Simulation summary

r²SCAN+rVV10 predicts that a (103)-oriented monoclinic AcSr4AsSe4 surface [P21/m] has a surface energy per unit area of 0.6 J/m². r2SCAN gives a (110)-oriented cubic La3BSb surface [Pm-3m] a surface energy per unit area of 0.7 J/m². r2SCAN gives a (0001)-oriented rhombohedral Ti3Ge2N6 surface [R-3m] a surface energy per unit area of 0.1 J/m². r2SCAN predicts that a (111)-oriented cubic Cu3LiS2 surface [Pn-3m] has a surface energy per unit area of 0.2 J/m². r2SCAN predicts that a (11-23)-oriented 6H-TcBaO3 surface has a surface energy per unit area of 1.4 J/m². r2SCAN predicts that a (01-15)-oriented rhombohedral Sn2KCsO3 surface [R-3m] has a surface energy per unit area of 0.3 J/m². r2SCAN predicts that the (101) surface of Hf7Mo9Si8 [Pm] has a surface energy per unit area of 2.5 J/m². r2SCAN gives a (100)-oriented triclinic InAs3O9 surface [P-1] a surface energy per unit area of 0.7 J/m². r²SCAN+rVV10 predicts that a (11-22)-oriented trigonal Ir2Os surface [P3112] has a surface energy per unit area of 3.6 J/m². r2SCAN gives the (011) surface of Sr23HgZr4O32 [Amm2] a surface energy per unit area of 0.6 J/m². r2SCAN predicts that a (110)-oriented triclinic Ga5Hg4KSe6S6 surface [P1] has a surface energy per unit area of 0.4 J/m². r2SCAN predicts that a (10-11)-oriented trigonal Nb10Ge7 surface [P-31m] has a surface energy per unit area of 1.9 J/m². r2SCAN predicts that a (20-1)-oriented monoclinic Pb8Li6NaCl24 surface [C2] (remark: perhaps lowered by a distortion) has a surface energy per unit area of 0.1 J/m². r2SCAN gives a (130)-oriented orthorhombic HfSc2N3 surface [Immm] a surface energy per unit area of 1.5 J/m². r2SCAN predicts that a (0001)-oriented hexagonal In2Si4O9 surface [P63/m] has a surface energy per unit area of 0.9 J/m². r²SCAN+rVV10 predicts that a (100)-oriented tetragonal ZnTl3Cl5 surface [I4/mcm] has a surface energy per unit area of 0.3 J/m².